Simulation summary

| formula | space group | method | remark | calculated band gap [eV] |
|---|---|---|---|---|
| MgCd2Sn2Se5 | R3m | HISS | doubtful | 0.31 |